First-principles data

Calculations on W3Ta [No. 10] with EAM (force field) yield a V/N of 16 Å³ per atom.